Compound	Space group	Theory	Excess of the least direct gap over the band gap with spin-orbit coupling in HSE06 [eV]
Sr3Hg12TeS14	C2, monoclinic	HSE06 with spin-orbit coupling	0.00